Simulation summary

Q: What does PBEsol give for N_{i}^× in Al3CuPt [P3m1] (relative to the pure elements, supercell of 30 atoms)?
A: The formation enthalpy is -0.2 eV.

Task: estimate the LDA result for V_{W}^× (site 1 of 3) in W3NbS8 [Pmm2] (relative to the pure elements, supercell of 24 atoms) (remark: doubtful: it includes the strain energy of another functional's geometry).
Answer: formation enthalpy 6.5 eV

Task: estimate the PBE result for V_{N}^× in W2MoN3 [R32] (relative to the pure elements, supercell of 24 atoms).
Answer: formation enthalpy -0.2 eV

Q: What does PET-OMAD-S (machine-learned potential) give for V_{Na}^× in NaSb2 [Fd-3m] (48-atom host supercell, Sb-rich regime) (remark: doubtful: the cell's symmetry or starting geometry may have kept it from a lower structure)?
A: The formation enthalpy is 0.5 eV.

Q: What does SevenNet-0 (machine-learned potential) give for V_{P}^× (site 1 of 3) in Al2PAs [Cm] (relative to the pure elements, supercell of 36 atoms)?
A: The formation enthalpy is 3.8 eV.

Q: What does MACE-MPA-0 (machine-learned potential) give for V_{Mg}^× (site 2 of 2) in Zn2MgO3 [P3m1] (relative to the pure elements, supercell of 36 atoms)?
A: The formation enthalpy is 6.9 eV.

Q: What does PBEsol give for V_{Ga}^× in AlGa2N3 [I-4m2] (relative to the pure elements, supercell of 30 atoms)?
A: The formation enthalpy is 7.6 eV.

Q: What does SevenNet-l3i5 (machine-learned potential) give for Cd_{Zn}^× (site 3 of 3) in ZnCdO2 [P3m1] (relative to the pure elements, supercell of 36 atoms)?
A: The formation enthalpy is 0.7 eV.

Q: What does vdW-DF-cx give for a neutral P vacancy (site 1 of 6) in β-RuP4 [P-1] (30-atom cell, P-rich) (remark: doubtful: it includes the strain energy of another functional's geometry)?
A: The formation enthalpy is 3.4 eV.

Task: estimate the PBEsol result for Ge_{Rh}^× in B20 rhodium germanide (32-atom host supercell, Rh-rich regime).
Answer: formation enthalpy 4.2 eV

Task: estimate the rVV10 result for v_{Se}^× (site 2 of 4) in CrVP2Se8 [P1] (relative to the pure elements, supercell of 36 atoms) (remark: doubtful: it relaxed to a cell whose proportions differ from the given one's by over 8%).
Answer: formation enthalpy 1.4 eV

Task: estimate the PET-OMAD-S (machine-learned potential) result for V_{Si}^× (site 4 of 4) in silicon [P-1] (relative to the pure elements, supercell of 32 atoms).
Answer: formation enthalpy 2.5 eV

Task: estimate the PBE result for a neutral O vacancy in anatase HfO2 [I41/amd] (30-atom cell, O-rich).
Answer: formation enthalpy 6.7 eV

Task: estimate the PBE+D3 result for V_{O}^× (site 5 of 6) in AlGa3O6 [Cm] (relative to the pure elements, supercell of 30 atoms) (remark: doubtful: it includes the strain energy of another functional's geometry).
Answer: formation enthalpy 4.0 eV

Task: estimate the PET-OMAD-S+D3(BJ) (machine-learned potential) result for Si_{C}^× (site 3 of 5) in GeSi4C5 [R3m] (relative to the pure elements, supercell of 40 atoms).
Answer: formation enthalpy 3.8 eV

Task: estimate the PBE result for V_{Ag}^× in φ-In2Ag [I4/mcm] (24-atom host supercell, Ag-rich regime).
Answer: formation enthalpy 0.3 eV

Q: What does PBEsol give for a neutral Mo-on-Ti antisite (site 2 of 2) in Ti2Mo2C3 [R3m] (28-atom cell, from the pure elements)?
A: The formation enthalpy is 0.9 eV.

Task: estimate the LDA result for a neutral Te-on-Hg antisite in Mg2CdHgTe4 [Pm] (32-atom cell, from the pure elements) (remark: doubtful: it includes the strain energy of another functional's geometry).
Answer: formation enthalpy 1.7 eV

Q: What does PBEsol give for Mg_{i}^× in D019 SnMg3 (24-atom host supercell, Sn-rich regime)?
A: The formation enthalpy is 1.8 eV.

Task: estimate the PBE+D3(BJ) result for V_{S}^× (site 1 of 4) in MoW3S8 [P-6m2] (relative to the pure elements, supercell of 48 atoms).
Answer: formation enthalpy 3.5 eV

Q: What does r2SCAN+rVV10 give for Li_{Sc}^× in Sc2CoLi [Fm-3m] (relative to the pure elements, supercell of 32 atoms)?
A: The formation enthalpy is 1.3 eV.

Q: What does PBE give for V_{O}^× (site 2 of 8) in Al3InZn2O8 [Cm] (relative to the pure elements, supercell of 28 atoms)?
A: The formation enthalpy is 4.7 eV.

Q: What does PBEsol give for Hf_{Ti}^× in NbTi2HfN4 [P-1] (relative to the pure elements, supercell of 32 atoms)?
A: The formation enthalpy is 0.1 eV.

Task: estimate the r2SCAN result for a neutral O vacancy (next to 2 Ta) in Ba2LaCu2TaO8 [P4/mmm] (28-atom cell, from the pure elements).
Answer: formation enthalpy 5.5 eV

Task: estimate the LDA result for Mn_{Co}^× in CoFeMnSi [F-43m] (relative to the pure elements, supercell of 32 atoms).
Answer: formation enthalpy 0.1 eV

Task: estimate the PBE result for V_{Ge}^× (next to 1 Ge and 3 Si) in Ge3Si [P63mc] (32-atom host supercell, Ge-rich regime) (remark: doubtful).
Answer: formation enthalpy 2.9 eV

Task: estimate the PET-MAD-S 1.6 (machine-learned potential) result for P_{As}^× (site 3 of 3) in Be4Ca2As3P [P1] (relative to the pure elements, supercell of 50 atoms).
Answer: formation enthalpy -0.3 eV

Task: estimate the SevenNet-l3i5 (machine-learned potential) result for V_{O}^× (next to 2 Hf) in Ti2HfBa3O9 [Cmm2] (relative to the pure elements, supercell of 30 atoms).
Answer: formation enthalpy 6.5 eV

Q: What does PET-OMat-S (machine-learned potential) give for a neutral Sb-on-Pd antisite in Pd2BiSb [P-6m2] (32-atom cell, from the pure elements)?
A: The formation enthalpy is 1.5 eV.

Q: What does LDA give for a neutral N vacancy (next to 3 Sn and 1 Zn) in ZnSnN2 [R3m] (28-atom cell, from the pure elements) (remark: doubtful: it includes the strain energy of another functional's geometry)?
A: The formation enthalpy is 2.2 eV.

Task: estimate the PBEsol result for V_{Se}^× (site 1 of 4) in W3NbSe8 [Pmm2] (relative to the pure elements, supercell of 24 atoms) (remark: doubtful: it includes the strain energy of another functional's geometry).
Answer: formation enthalpy 2.9 eV

Task: estimate the PBE result for a neutral Ga interstitial in Ga3P2Bi [I-4m2] (30-atom cell, from the pure elements).
Answer: formation enthalpy 1.5 eV